## the reaction MoO2Cl2* → MoO2Cl* + Cl* on Si-terminated Mo3Si(110) precovered with 7.4 CH3 per nm², 1.35 nm² cell
optB88-vdW//rev-vdW-DF2 results
remark: the same calculation in rev-vdW-DF2 missed its lab check on clean surfaces' barriers; the layer has a lower arrangement that the search missed; the saddle has no imaginary mode on a rigid slab; the surface itself rearranges; the layer rearranges into a higher form than its reference, and a lower one may exist
energy of the activated complex relative to the reactant in the gas phase: -0.53 eV
change in apparent activation energy relative to the clean surface, both measured from the gas phase: 2.11 eV